Computed values

bare Mo(110) slab, Cl atom (bonded to 3 Mo of the surface; one of 2 alike) of reacted Cl2 (split into 2 × Cl (on Mo)), adsorption density 0.89 nm⁻²; r²SCAN+rVV10 (remark: other products may be lower); minimum adsorbate–substrate bond length d(Cl–Mo) 2.50 angstrom; longest adsorbate–surface Cl–Mo bond 2.56 angstrom; height along the surface normal, measured from the adsorbate-free slab's topmost heavy atom 1.9 angstrom